DFT results

the O3-sodium cobalt oxide(11-20) surface (space group R-3m, rhombohedral) (10.1 Å film) was studied in WC, where its WF equals 3.05 eV.
Bi2ScSbSe2Te4 (space group Pm) was studied in MS2 (remark: doubtful), where its effective mass of electrons equals 0.37 m_e.